Calculated properties

| formula | functional | metal–substrate distance [Å] |
|---|---|---|
| La(111) on SrHfO3(001) (orthorhombic perovskite structure) | r2SCAN+rVV10 | 1.65 |
| Ir(111)/LaPO<sub>4</sub>(010) (monazite type) interface | r2SCAN+rVV10 | 2.17 |
| Ta(110)/WSi<sub>2</sub>(101) (molybdenum disilicide type) interface | r2SCAN+rVV10 | 1.93 |
| Zn(0001) on B2O3(01−11) (trigonal boria structure) | r2SCAN+rVV10 | 2.84 |
| Pd(111)/BaO-terminated BaTiO<sub>3</sub>(001) (cubic perovskite type) interface | r2SCAN+rVV10 | 2.86 |
| Bi(0001)/LaScO<sub>3</sub>(001) (orthorhombic perovskite type) interface | r2SCAN+rVV10 | 2.68 |
| Pt(111) on MgTiO3(0001) (ilmenite structure) | r2SCAN+rVV10 | 2.30 |
| Sb(0001)/Al<sub>2</sub>O<sub>3</sub>(01−12) (corundum structure) interface | r2SCAN+rVV10 | 2.70 |
| Ir(111)/HfN(001) (rock salt type) interface | r2SCAN+rVV10 | 2.37 |
| Al(001)/YAlO<sub>3</sub>(100) (orthorhombic perovskite type) interface | r2SCAN+rVV10 | 1.84 |
| Pt(001)/Mg<sub>2</sub>SiO<sub>4</sub>(100) (olivine type) interface | r2SCAN+rVV10 | 2.08 |
| TiAl(101)/LaScO<sub>3</sub>(100) (orthorhombic perovskite type) interface | r2SCAN+rVV10 | 0.99 |
| TiAl(101) on LiCl(001) (rock salt structure) | r2SCAN+rVV10 | 2.41 |
| Pt(111) on La2SiO5(−101) (X1 oxyorthosilicate structure) | r2SCAN+rVV10 | 2.05 |
| Ni(111)/YTaO<sub>4</sub>(010) (M′-fergusonite type) interface | r2SCAN+rVV10 | 2.03 |
| Au(001) on Sr-ended SrSnO3(010) (orthorhombic perovskite structure) | r2SCAN+rVV10 | 2.68 |